Simulation summary

Si: silicon with 2 C and 1 Ni added, and 1 Si removed, structure 217e10 was studied in PBEsol, where its E_rel (start = 0) equals -0.39 eV.
HfO2: monoclinic HfO2 with 1 Cu, 1 F and 1 H added, and 1 O removed, in charge state +1, structure d465d1 was studied in PBEsol, where its E_rel (start = 0) equals -1.24 eV.
GaN: GaN with 1 In, 2 N and 1 Si added, and 2 Ga removed, in charge state +1, structure 5ee19d was studied in PBEsol, where its E_rel (start = 0) equals -2.31 eV.
GaAs: GaAs with 1 Te added and 3 As removed, in charge state −1, structure ff48ef was studied in r2SCAN meta-GGA, where its E_rel (start = 0) equals -1.96 eV.
Within PBEsol, SiO2: α-quartz with 1 C and 3 N added, and 2 O removed, structure 595f9f is found to have an E_rel (start = 0) of -4.25 eV.
SiC: 4H-SiC with 3 Si added and 2 C removed, structure 28c44c was studied in PBEsol, where its E_rel (start = 0) equals -2.02 eV.
Al2O3: α-Al2O3 with 1 O and 1 H added, in charge state −1, structure 8867c4 was studied in PBEsol, where its E_rel (start = 0) equals -0.68 eV.